crystal; case; method; remark; stable charge state q at EF = EV (amorphous HfO₂) [e]; equilibrium charge state at EF = EC in a-HfO₂ [e]
oxygen vacancy near the a-HfO₂/a-Al₂O₃ interface; 0.9 Å from interface 1 on the amorphous HfO₂ side; HSE; "one site in one model; shallow levels aren't counted; the defect moves or rebonds away from this site; a lower structure may be missing"; 2; 0.00
a regular Si atom (as a self-trapping site) near the interface of amorphous HfO2 on amorphous SiO2; 2.2 Å into the amorphous SiO2 from interface 1, at a site bonded to 4 O; HSE; "one site in one model; shallow levels aren't counted; a charge that is stable in HSE06 wasn't tried in r2SCAN"; 0.00; -2